crystal  space group  method  remark  E − E(Cm) [meV/atom]
hexagonal SiC  No. 187  DFT-r2SCAN  doubtful: it includes the strain energy of another functional's geometry  593.7
rhombohedral ordered Mg$_{0.5}$Zn$_{0.5}$O  No. 166  DFT-PBEsol  -  -1.42
zinc-blende Si$_{0.5}$Ge$_{0.5}$  No. 216  MS2  doubtful: it includes the strain energy of another functional's geometry  18.34
CuAu-I ordered In$_{0.5}$Ga$_{0.5}$As  No. 115  PBE+D3  -  5.00